Simulation summary

1. rhombohedral Tl$_6$UO$_6$ [R-3]: r²SCAN electron mass (in the ab plane) 6.5 m_e, electron mass (along c) 11 m_e
2. hexagonal K$_3$Al$_2$H$_9$ [P6$_3$/mmc]: r²SCAN electron mass (in the ab plane) 0.45 m_e, electron mass (along c) 1.4 m_e
3. Tl2Ni2NpS4 [C2/m]: r²SCAN electron mass (along b) 2.0 m_e, electron mass (at 4° from the normal to the bc plane) 2.5 m_e, electron mass (at 4° from c) 7.4 m_e
4. triclinic KTl$_2$MnCl$_6$ [P-1]: r2SCAN+U+rVV10 electron mass (at 23° from [101]) 3.9 m_e, electron mass (at 15° from [10−1]) 10 m_e, electron mass (at 4° from the normal to the ac plane) 47 m_e
5. tetragonal Cs$_2$OsBr$_5$Cl [I4mm]: r2SCAN+rVV10 electron mass (in the ab plane) 17 m_e, electron mass (along c) 16 m_e
6. triclinic Sr$_2$ScMoO$_6$ [P-1]: r2SCAN+U electron mass (at 19° from c) 0.65 m_e, electron mass (at 21° from [111]) 0.70 m_e
7. Ti2O2(PO4) [C2/m]: r2SCAN+U electron mass (along c) 0.95 m_e, electron mass (normal to the bc plane) 4.8 m_e, electron mass (along b) 8.9 m_e
8. triclinic C$_{20}$H$_{22}$Mo$_2$N$_2$O$_8$ [P-1]: r2SCAN+rVV10 electron mass (at 13° from c) 2.9 m_e, electron mass (at 13° from the normal to the ac plane) 18 m_e